DFT results

AuCs$_3$I$_2$ [I4/mmm] was studied in WC, where its m$_e$* equals 0.57 m0.
Ba3In2As4 [C2/c] was studied in r2SCAN+D4, where its m$_e$* equals 0.19 m0.
Within PBEsol, AgK$_5$O$_2$S [P4/mmm] is found to have a m$_e$* of 0.59 m0.
Within rSCAN, HfZnCu$_2$S$_4$ [I$\bar{4}$2m] (remark: doubtful) is found to have a m$_e$* of 0.68 m0.
Al$_2$Ga$_3$InP$_6$ [Cm] was studied in PBEsol+D3, where its m$_e$* equals 0.35 m0.
NaLiH2S2 [C2] was studied in PBEsol+D3(BJ), where its m$_e$* equals 0.44 m0.
GaIn$_6$PAs$_6$ [R3m] was studied in HSE06 (remark: doubtful: the gap is so narrow that the bands may be inverted), where its m$_e$* equals 0.03 m0.
AlInWO6 [P312] was studied in HSE12+SOC, where its m$_e$* equals 1.02 m0.
K2SnCl6 [P-3m1] was studied in r2SCAN, where its m$_e$* equals 0.63 m0.
Within r2SCAN+D3(BJ)-ATM, In$_4$Ca$_2$S$_5$O$_3$ [Cm] is found to have a m$_e$* of 0.29 m0.
TiHfS$_4$ [Pmn2$_1$] was studied in r2SCAN, where its m$_e$* equals 0.83 m0.
Within WC, AuCaBaP [F$\bar{4}$3m] is found to have a m$_e$* of 0.13 m0.
Within PBEsol, RbNaAuBi [Ama2] (remark: doubtful: two programs disagree under PBEsol) is found to have a m$_e$* of 0.31 m0.
Within rev-vdW-DF2, GaAlY$_2$O$_4$S$_2$ [I4mm] is found to have a m$_e$* of 0.30 m0.
Within EV93, SnGa$_2$ZnAs$_4$ [I$\bar{4}$2m] is found to have a m$_e$* of 0.05 m0.
Within MN15-L, ZnAl2Se3S [Cm] is found to have a m$_e$* of 0.44 m0.
Within LDA, BaTiF6 [Fm-3m] (remark: doubtful) is found to have a m$_e$* of 4.21 m0.
Sn$_2$ZnMgO$_6$ [R3] was studied in LDA, where its m$_e$* equals 0.24 m0.
Within AM05, InTlSeCl$_6$ [I$\bar{4}$] is found to have a m$_e$* of 0.56 m0.
Within mBJ, RhNaSe$_2$ [R$\bar{3}$m] is found to have a m$_e$* of 0.42 m0.
Ag2HfCl6 [P-31m] was studied in rVV10, where its m$_e$* equals 0.68 m0.
Within r2SCAN+rVV10, Sn$_4$Se$_7$S [R3m] is found to have a m$_e$* of 0.33 m0.
KClF$_2$ [C2/m] was studied in r2SCAN, where its m$_e$* equals 1.60 m0.
Within PBEsol, Pb$_3$Ge$_2$SeTe$_4$ [R3m] is found to have a m$_e$* of 0.11 m0.
Within mBJ, BaTa2O6 [P-31m] (remark: doubtful) is found to have a m$_e$* of 4.73 m0.
ZnBeS$_2$ [Cm] was studied in r2SCAN, where its m$_e$* equals 0.40 m0.
Within r2SCAN+D3(BJ), LiNa$_3$Cs$_2$SbAs [Pm] is found to have a m$_e$* of 0.17 m0.
Within r2SCAN, Ba2Al3GaTe8 [P-42m] is found to have a m$_e$* of 0.32 m0.
K2RbPS4 [I-42m] was studied in HSE06, where its m$_e$* equals 0.78 m0.
BaRhAsO6 [P312] was studied in r2SCAN, where its m$_e$* equals 2.61 m0.
Sn$_2$ZnMgAs$_4$ [I$\bar{4}$] was studied in TASK, where its m$_e$* equals 0.09 m0.
half-Heusler CoVGe was studied in LDA, where its m$_e$* equals 0.36 m0.